Calculated properties

Calculations on an O atom (bonded to 1 In, 1 Ga and 2 Zn; 3.66 Å from the defect) at an O vacancy (charge 0; the missing O was bonded to 1 In and 2 Zn; nearest metals Zn at 1.4 Å, In at 1.7 Å, Zn at 1.8 Å, In at 3.2 Å and Zn at 3.5 Å) in amorphous InGaZnO4 cooled from the melt at 270 K/ps with r2SCAN meta-GGA (remark: such values missed their lab check; a learned potential made the glass; the structure isn't a minimum in HSE06) yield a quadrupole coupling C_Q of ¹⁷O of -2.88 MHz and a field-gradient asymmetry η of 0.50.